Calculated properties

a Si vacancy near the interface of SiO2 on 4H-SiC(1-100), 1.9 Å into the 4H-SiC from interface 1, at a site bonded to 4 C; HISS (remark: one site in one model; the same calculation in HSE06 missed its lab check); (-2/-3) charge transition level above the VBM of 4H-SiC: 3.48 eV